Simulation summary

Compound  Space group  Case  Theory  Volume [Å³ per atom]
Er2CuAu  Fm-3m  -  r2SCAN  21.3
ScGaAlN$_3$  P3m1  uniaxially strained by -1% along [1-100]  PET-OMat-S (machine-learned potential)  9.9
Ge$_4$S$_3$Te  C2/m  -  PBEsol  20.6
MgHg$_3$O$_4$  Cmmm  -  r2SCAN  13.5
Mg2STe  P3m1  -  SevenNet-l3i5+D3(BJ) (machine-learned potential)  27.2
cubic strontium hafnate  Pm-3m  external pressure of 10 GPa  MACE-MPA-0 (machine-learned potential)  13.4
SnCo$_3$Ge$_2$  P6/mmm  -  PET-OMat-S (machine-learned potential)  14.8
Ir$_2$Ag$_5$  C2/m  -  HISS  16.7